Computed values

Q: What does r²SCAN+rVV10 give for the ligand transfer F* + SiHCl(CH3)2 → H* + SiFCl(CH3)2, which hands H to a top In atom (originally bonded to 6 F) on InF3(01-12) (1.17 nm² cell) (remark: other bonds change too)?
A: The zero-point correction to the activation barrier (from an intermediate) is -0.02 eV, the ΔZPE‡ (separated reactants → TS) is 0.01 eV and the ZPVE correction to ΔE_rxn (separated products relative to separated reactants) is -0.04 eV.

Q: What does r²SCAN+rVV10 give for the reaction O-H* + WF6 → O-WF5* + HF (first ligand exchange) on bixbyite In2O3(111) ALD starting surface with 3.4 bridging hydroxyls (OH) per nm² (lateral cell area of 1.78 nm²) (remark: other bonds change too)?
A: The difference in zero-point energy between the transition state and the adsorbed state is -0.08 eV, the difference in zero-point energy between the transition state and the separated reactants is 0.00 eV, the ZPE contribution to the adsorption energy of the precursor state before reaction is 0.09 eV and the ZPE(separated products) − ZPE(separated reactants) is -0.04 eV.

Q: What does r²SCAN+rVV10 give for the reaction SiH2CH3* → SiH(CH3)* + H* (decomposition of an adsorbed fragment; the group's H moves to a surface Ge atom that is two bonds from its site, and its Si atom bonds to a surface Ge atom that is two bonds from its site) at the two atoms of one dimer (Ge-SiH2CH3 and Ge-H) on otherwise clean Ge(001)-(2×1) surface (lateral cell area of 2.56 nm²)?
A: The ZPE correction to E_a is -0.05 eV and the change in zero-point energy on reaction is -0.01 eV.

Q: What does r²SCAN+rVV10 give for the reaction C(CH3)3* → H* + CH2C(CH3)2(g) (β-hydride elimination; the group's β H atom goes to a surface Sb atom that is bonded to its site) at two bonded surface atoms (Al-C(CH3)3 and bare Sb) on otherwise clean (110)-oriented AlSb surface (lateral cell area of 1.61 nm²)?
A: The ZPE correction to E_a is -0.21 eV and the ZPE contribution to the reaction energy, taken to the separated products is -0.17 eV.